Simulation summary

compound & space group & system & theory & result \\
\hline
Ce$_{2}$O$_{2}$IBr & #99 & - & r²SCAN+U shifted to the HSE06 gap & n$_{o}$(589 nm) 2.02; refractive index at 589 nm for light polarized along c 1.94 \\
MnAuSn$_{2}$ & #164 & - & r2SCAN meta-GGA & Au-site V$_{zz}$ -9.81 ×10²¹ V/m²; Au quadrupolar asymmetry parameter η$_{Q}$ 0.00 \\
Ru$_{3}$Rh$_{6}$Pt$_{2}$ & #2 & - & r2SCAN meta-GGA & Pt-site V$_{zz}$ -0.99 ×10²¹ V/m²; Pt quadrupolar asymmetry parameter η$_{Q}$ 0.93 \\
Sr2IrIn2 & C2/m & 193Ir Mössbauer spectrum & r2SCAN meta-GGA & Ir Mössbauer ΔE$_{Q}$ -1.97 mm/s; Ir-site V$_{zz}$ -12.8 ×10²¹ V/m²; Ir quadrupolar asymmetry parameter η$_{Q}$ 0.00 \\
FePt4CuGa2 & P4/mmm & - & r2SCAN meta-GGA & Pt-site V$_{zz}$ -12.6 ×10²¹ V/m²; Pt quadrupolar asymmetry parameter η$_{Q}$ 0.30 \\
NbMnPt$_{2}$ & #123 & - & r2SCAN meta-GGA & Pt-site V$_{zz}$ -2.06 ×10²¹ V/m²; Pt quadrupolar asymmetry parameter η$_{Q}$ 0.05 \\
LaCo$_{4}$ & #139 & - & r²SCAN + SOC & orbital contribution to the La magnetic moment with spins oriented along the c axis -0.015 μB \\
elpasolite K$_{2}$NaScF$_{6}$ & - & n-type carriers & HSE06 + SOC & Seebeck coefficient S at T = 900 K and doping concentration 1e+18 cm⁻³ -574 μV K⁻¹; Seebeck coefficient S at T = 900 K and doping concentration 1e+19 cm⁻³ -378 μV K⁻¹; Seebeck coefficient S at T = 900 K and doping concentration 1e+20 cm⁻³ -194 μV K⁻¹; Seebeck coefficient S at T = 900 K and doping concentration 1e+21 cm⁻³ -77 μV K⁻¹ \\